KLi₂P [Fm-3m]; DFT-HSE06; theoretical smallest direct gap: 2.911 eV; hole mass (harmonic mean over directions): 0.348 m_e
Cu2CdGeSeTe3 [Cm], -1.5% biaxial strain in the (001) plane; DFT-r2SCAN; lowest optical phonon at the zone centre (negative if imaginary): 44.35 cm⁻¹
AgRhCo₄Al₆ [I4/mmm]; PET-OMat-S (machine-learned potential); bulk modulus: 160 GPa
ordered Mg₀.₅Hg₀.₅Se [P3m1], constrained to the MgHgS₂ lattice; PET-MAD-S 1.6 (machine-learned potential) (remark: without LO-TO splitting); top optical phonon: 349 cm⁻¹
ordered Ba₀.₅Sr₀.₅TaO₃ [P4/mmm]; MACE-MPA-0 (machine-learned potential); bulk modulus: 171 GPa
HfWSi [Fmmm]; DFT-HSE06; energy of formation: -0.42 eV per atom
ordered Mg₀.₂Zn₀.₈O [I-4m2]; PBE0-1/3+SOC; lowest optical phonon at the zone centre (negative if imaginary): 95.44 cm⁻¹
ordered Mg₀.₅Cd₀.₂₅Zn₀.₂₅Se [P-4m2]; r2SCANh; theoretical band gap: 2.77 eV
CaCuPtSi₂ [I-4m2]; HSE12; volume: 16.8 Å³ per atom
nickel tantalate [C2/m]; TASK; net moment: 0.22 μB per atom
TiMo₃Ru₄ [P-6m2]; DFT-PBEsol; density: 10.72 g/cm³; mean distance to the nearest neighbour: 2.686 Å; lattice constant a: 2.758 Å; lattice constant c: 17.41 Å; mean distance from the Ti site to its 12 nearest neighbours: 2.727 Å
YAgTe₂ [P-3m1]; DFT-r2SCAN (remark: without LO-TO splitting); top optical phonon: 179 cm⁻¹
MnZnGe [P4/nmm]; SevenNet-0 (machine-learned potential) (remark: not the ground state); energy of formation: -0.05 eV per atom
ScCoH₆ [R-3m]; DFT-HSE06; theoretical band gap: 1.32 eV
Ag3Cu [I4/mmm]; DFT (LDA); volume: 14.9 Å³ per atom
Na₂GeN₂ [I4/mmm]; GAM (remark: doubtful); mean electronic relative permittivity: 3.845; long-wavelength refractive index (mean over directions): 1.961
ordered Ti₀.₂Zr₀.₈S₀.₆Se₁.₄ [P3m1]; r2SCAN+D3(BJ); theoretical band gap: 0.29 eV
AuGaSn [F-43m]; SevenNet-l3i5 (machine-learned potential); lowest optical phonon at the zone centre (negative if imaginary): 63.15 cm⁻¹
CdGe2SeTe2 [P3m1]; DFT-HSE06; theoretical smallest direct gap: 1.082 eV; hole mass (harmonic mean over directions): 0.417 m_e
Ga5AlP3As3 [P3m1]; r2SCAN+D3(BJ); hole mass (harmonic mean over directions): 0.221 m_e
Hf₂Ge [I4/mcm]; DFT-PBEsol (remark: without LO-TO splitting); top optical phonon: 259 cm⁻¹
WRh₂Cu [Fmmm]; r2SCAN+SOC; volume: 13.6 Å³ per atom
In3Sn2 [P-3m1]; r2SCAN+SOC; volume: 29.0 Å³ per atom
Au₃Al₂GaSe₆ [C2/m]; rMS-RPBEl (remark: doubtful: the cells may differ in a second way, such as a distortion that only some of them made, so their differences needn't come from the stated change); energy of mixing from AuAlSe2 and AuGaSe2 in the R-3m structure: 1.282 meV/atom